Calculated properties

compound, space group, system, method, remark, result
orthorhombic Be2 N3 P1, Cmc2_1, -, r2SCAN+rVV10, -, magnetization M 0.00 Bohr magnetons per atom
orthorhombic C1 F1 La1 N2, Cmcm, -, HSE06, -, calculated E_gap 3.95 eV
Pt2NiGe, Fmmm, -, r²SCAN, -, calculated E_gap 0.00 eV
orthorhombic In4 Mg1 Ni1, Cmcm, -, r2SCAN+rVV10, -, density 7.09 g/cm3; energy relative to the most stable decomposition products 49 meV atom⁻¹; atomization energy per atom 2.99 eV atom⁻¹; N(EF) 0.34 per eV per atom
tetragonal In4 Sb2 Se1 Sn1, I-42m, -, r2SCAN+rVV10, -, shear modulus 20 GPa; elastic modulus 51 GPa
Gd3As2Te, C2/m, "temperature: 300, mass of: Te, mass: 74.9", "Boltzmann equation in r2SCAN, with Te's mass set to 74.9", -, "mean relative phonon linewidth at 300 K (BTE, r2SCAN, one element's mass changed) 0.65 %; coherence fraction κC/(κP + κC) at 300 K from r2SCAN BTE calculations with one element's mass modified 1.66 %; four-phonon contribution to the total scattering rate of heat-carrying phonons at 300 K with one element's mass modified (BTE, r2SCAN) 5.7 %; mean free path above which phonons carry half of the heat at 300 K (Boltzmann transport equation, r²SCAN, altered mass for one element) 94.8 nm"
Cd2Sn2SbP3, C2, (010) surface, r²SCAN, -, surface energy σ 0.63 J/m^2
orthorhombic As4 Ba3, Fdd2, -, "r2SCAN+rVV10 with the gap of HSE06, with independent particles", -, film k at 365 nm 1.40; film refractive index at 365 nm 2.93
tetragonal O4 Th1 Ti1, I4_1/amd, -, the RPA on formation and cohesion (on r2SCAN's orbitals), from hcp Ti, compound formation energy from RPA total energies -3.56 eV atom⁻¹
La2CF, R-3m, -, Boltzmann equation in r2SCAN, -, "Wigner coherence term as a fraction of the total lattice thermal conductivity at 300 K (r2SCAN, Boltzmann transport) 1.28 %; r2SCAN average phonon linewidth-to-frequency ratio at 300 K 2.5 %"
NaPt5Be4, P4/mmm, -, r²SCAN, -, cell volume per atom 12.6 A^3/atom
rutile SnO2, P42/mnm, -, "Boltzmann transport with scattering in proportion to the density of states (r2SCAN's bands fitted to HSE06's, with spin-orbit coupling)", -, "S (p-type, 10²¹ cm⁻³, 600 K, 1/τ ∝ DOS) 41 μV K⁻¹"
cubic Cs1 O2 Sc1, Fd-3m, -, r²SCAN, -, density 3.81 g/cm3; energy relative to the most stable decomposition products 65 meV atom⁻¹; atomization energy per atom 5.45 eV atom⁻¹
orthorhombic Cu1 Ga1 S1 Se1, I2_12_12_1, -, DD-r2SCANH with spin-orbit coupling, -, DD-r²SCANH Eg(min. direct) − Eg(fundamental) 0.00 eV
monoclinic K3 Nd1 O8 P2, P2_1/m, -, r2SCAN+rVV10, -, cell volume per atom 14.0 A^3/atom
rhombohedral C4 Nb1 Zr3, R-3m, -, anisotropic Eliashberg theory in r2SCAN, -, "anisotropic Eliashberg Tc (r2SCAN, with any spin-orbit correction) 5.2 K"